Calculated properties

Within r²SCAN+rVV10, Bi2Sn2O5 (P21/c) is found to have a crystallographic density D_x of 8.52 g/cm3, a formation energy ΔE_cp relative to the most competing phases of 61 meV/atom, a cohesive energy E_c of 4.42 eV per atom and a total density of states (TDOS) at E_F of 0.08 per eV per atom.
Within DFT (r2SCAN), barium nickel ruthenium telluride (Ba2NiRuTe6) (#4) (remark: the magnetic order is undecided) is found to have a maximum on-site magnetic moment of 0.42 μ_B, a μ_0M_s of 0.00 T, an absolute spin polarisation at the Fermi level of 14 % and an energy of the lowest non-ferromagnetic order relative to the ferromagnetic state of 0.0 meV per magnetic atom.
Within DFT (r2SCAN), the Co-Ni-Zn-Ga compound Co4Ni8Zn3Ga (#221) is found to have a net magnetization of 0.65 μB/atom.
ZrO(NO3)2 (zirconium(IV) oxynitrate) (#7) was studied in r²SCAN+rVV10, where its net magnetization equals 0.00 μB/atom.
Hf2ZrNi9 (P-3m1) was studied in DFT-PBEsol, where its net magnetization equals 0.00 μB/atom.
scandium molybdenum oxide (Sc3MoO6) (#206) was studied in r²SCAN+U, where its crystallographic density D_x equals 4.52 g/cm3 and its formation energy ΔE_cp relative to the most competing phases equals -12 meV/atom.
Within DFT (r2SCAN), a (0 1 3) slab of thallium titanium oxide (Tl2TiO5) (#62) is found to have an E_surf of 0.89 J/m².
the Hf-Cr-Sn compound HfCrSn2 (#65) was studied in DFT (r2SCAN), where its crystallographic density D_x equals 9.49 g/cm3, its formation energy ΔE_cp relative to the most competing phases equals 142 meV/atom, its cohesive energy E_c equals 4.15 eV per atom and its total density of states (TDOS) at E_F equals 0.39 per eV per atom.
Fe2Ba3B4C4AsP (#41) was studied in DFT (r2SCAN), where its incompressibility equals 100 GPa.
Within DFT (r2SCAN), the (3-2-12) surface of Ti6FeC7 (R-3) is found to have an E_surf of 1.59 J/m².
Within DFT (r2SCAN), tantalum boride (Ta3B) (#164) is found to have a crystallographic density D_x of 14.76 g/cm3, a formation energy ΔE_cp relative to the most competing phases of 265 meV/atom, a cohesive energy E_c of 7.72 eV per atom and a total density of states (TDOS) at E_F of 0.76 per eV per atom.
lithium iron cobalt arsenide (Li5Fe4CoAs5) (#85) was studied in DFT (r2SCAN), where its net magnetization equals 0.00 μB/atom.
Within r²SCAN+rVV10, PNF2 (#36) is found to have a modulus of elasticity in shear of 8 GPa and an E of 21 GPa.
niobium manganese gallium carbide (NbMn2GaC2) (#194) was studied in DFT (r2SCAN), where its computed bandgap energy equals 0.00 eV.
Within DFT (r2SCAN), GeTaN3 (#11) is found to have a mean atomic volume of 12.2 Å^3/atom.
CoGaNbS4 (P21/m) was studied in r²SCAN+rVV10, where its mean atomic volume equals 19.4 Å^3/atom.
Within DFT (r2SCAN), NiCrO4 (nickel(II) chromate) (#63) is found to have a net magnetization of 0.00 μB/atom.
Within hybrid DFT (HSE06), HfNi2Ac2Sb2F4 (#164) is found to have a net magnetization of 0.00 μB/atom.
Within DFT (r2SCAN), a (1 0 0) slab of PtSO4 (platinum(II) sulfate) (#84) is found to have an IP of 6.87 eV.
Within DFT (r2SCAN), the Fe-Ru-Al compound Fe6RuAl8 (#123) is found to have a maximum on-site magnetic moment of 2.27 μ_B, a μ_0M_s of 0.23 T, an absolute spin polarisation at the Fermi level of 17 % and an energy of the lowest non-ferromagnetic order relative to the ferromagnetic state of -57.4 meV per magnetic atom.
ordered In0.5Ga0.5O (#166) was studied in DFT (r2SCAN), where its net magnetization equals 0.00 μB/atom.
Within r²SCAN+U, NiTa2O6 (nickel tantalate) (#136) is found to have a modulus of elasticity in shear of 95 GPa and an E of 249 GPa.
RbZnSb (P4/nmm) was studied in r²SCAN+rVV10, where its heat of formation equals -0.44 eV per atom.
Within r²SCAN+rVV10, Zn2OCN2 (#15) is found to have a mean atomic volume of 12.1 Å^3/atom.